## RhLiSi [P6_3/mmc]
r²SCAN results
ΔEf: -0.62 eV/atom

## Be2PtS3 [P42/mmc]
r²SCAN results
ΔEf: -0.96 eV/atom

## Bi2RhS4Br [C2/m]
r2SCAN+D3 results
ΔEf: -0.54 eV/atom

## Hg3S2I2 [I2_13]
HSE06+D3 results
ΔEf: -0.30 eV/atom

## SbSeBr [Pnma]
optB86b-vdW results
ΔEf: -0.45 eV/atom

## AuBr [Cmme]
r2SCAN+rVV10 results
ΔEf: -0.10 eV/atom
experiment: AuBr (phase not stated): formation enthalpy -3.34 kcal/mol, or -0.0724 eV/atom (298.15 K)

## PrIrPtB [P3212], no spin
GGA-PBE results
ΔEf: -0.74 eV/atom

## Ir3RhLa2Si4 [Ibam]
r²SCAN results
ΔEf: -1.13 eV/atom

## CoRh [P63/mmc]
GGA-PBEsol results
ΔEf: 0.07 eV/atom

## RuTa4C3 [P3m1]
r²SCAN results
ΔEf: -0.57 eV/atom

## Be4B [P4/nmm]
r²SCAN results
ΔEf: -0.02 eV/atom
experiment: formation enthalpy -18.8 kcal/mol (298 K)

## FeTaV2O8 [Cm]
r2SCAN+U results
ΔEf: -2.50 eV/atom

## scheelite-type MoSrO4
r2SCANh results
ΔEf: -2.75 eV/atom
experiment: formation enthalpy -370.3 kcal/mol (298 K)

## TiH [P63/mmc]
r²SCAN results
ΔEf: -0.31 eV/atom

## MnK2O4 [C2/m]
r2SCAN+U+rVV10 results
ΔEf: -1.66 eV/atom
experiment: MnK2O4 (orthorhombic, Pnma): formation enthalpy -1180 kJ/mol

## TiFeCl4 [C2/m]
r2SCAN+U+rVV10 results
ΔEf: -1.55 eV/atom

## MoMn2Na2N4 [I-42m]
r²SCAN results
ΔEf: -0.41 eV/atom

## FeNbB [I4_1/amd]
r²SCAN results
ΔEf: -0.50 eV/atom

## Chevrel-phase Mo6GdS8
r²SCAN results
ΔEf: -1.07 eV/atom

## YRb3Cl6 [P2_1/c]
HSE06 results
ΔEf: -2.31 eV/atom

## Fe2CuS3 [Imm2]
r²SCAN results
ΔEf: -0.52 eV/atom

## Fe4CoMgO8 [C2/m]
r2SCAN+U results
ΔEf: -1.85 eV/atom

## Al5IrOsRe3 [P4mm]
r²SCAN results
ΔEf: -0.47 eV/atom

## MnSrF5 [Immm]
r2SCAN+U results
ΔEf: -3.40 eV/atom

## hexagonal Gd2O3 [P-3m1]
r²SCAN results
ΔEf: -3.69 eV/atom
experiment: Gd2O3 (Ia-3): formation enthalpy -1819.6 kJ/mol (298.15 K)

## MgNa6SeS3 [P6_3mc]
r²SCAN results
ΔEf: -1.34 eV/atom

## C3O3N3Cl3 [Cm]
r2SCAN+D4 results
ΔEf: -0.30 eV/atom

## Au2Li [Fd-3m]
r²SCAN results
ΔEf: -0.33 eV/atom

## LuAgCs2Cl6 [Fm-3m]
r²SCAN results
ΔEf: -2.15 eV/atom

## MgTlLiTe2 [I-4m2]
r2SCAN+rVV10 results
ΔEf: -0.84 eV/atom

## CuAgSe [Pnma]
r2SCAN+rVV10 results
ΔEf: -0.11 eV/atom

## BiNi2ScY4F [I4/mcm]
r²SCAN results
ΔEf: -1.08 eV/atom